Simulation summary

Rb4HCl3 in Cmmm, orthorhombic; HSE06; theoretical electronic band gap 4.69 eV
VInAsF6 in P3, trigonal; HSE06; theoretical electronic band gap 3.29 eV
ZnN2 in C2/m, monoclinic; r2SCAN (remark: doubtful); theoretical electronic band gap 0.00 eV
HfTiGe4 in Amm2, orthorhombic, -1.2% biaxial strain in the (001) plane; r2SCAN; theoretical electronic band gap 0.00 eV